Calculated properties

Q: What does r²SCAN on HSE06 geometries give for a substitutional vanadium impurity in carbon (space group Fd-3m, #227) (charge -1, spin 1, about Td symmetry, nucleus: C with 4 C at 1.52 to 1.54 Å, 5.06 Å from the atom with the most spin, mean of 12 alike) (remark: in a test radical the isotropic part was over 25% off the all-electron value)?
A: The ¹³C isotropic hyperfine parameter a_iso is 1.00 MHz and the b(¹³C) (where A∥ = a + 2b) is 0.10 MHz.